r2SCAN+rVV10 gives R-3 BaSnF6(10-10) on Fm-3m CdO(100) an interfacial work of separation of 0.415 J/m^2, a shortest interatomic distance across the interface of 2.29 Å and an interfacial dipole energy of 0.475 eV.

r2SCAN+rVV10 gives Ti3Ge (110) [I-4] on top of gold (110) [Fm-3m], fit 3 an interfacial work of separation of 3.25 J/m^2, a shortest interatomic distance across the interface of 2.56 Å and a contact potential of -1.40 eV.